Crystal  Symmetry  Theory  Formation energy per atom [eV per atom]
ZnScGaO<sub>4</sub>  R3m  r²SCAN+rVV10  -2.63
Sc<sub>3</sub>SbSe<sub>2</sub>  C2/c  DFT-r2SCAN  -1.57
ScCoGe  Pnma  DFT-PBEsol  -0.80
LaCdAl  C2/m  DFT-r2SCAN  -0.47
BiSc<sub>2</sub>O<sub>2</sub>  I4/mmm  DFT-r2SCAN  -2.78
RbCuO<sub>2</sub>  Cmcm  r²SCAN+U  -1.12
Th<sub>2</sub>AlH<sub>4</sub>  I4/mcm  DFT-r2SCAN  -0.51
Ho<sub>3</sub>N<sub>2</sub>Se  P6<sub>3</sub>/mmc  DFT-r2SCAN  -2.01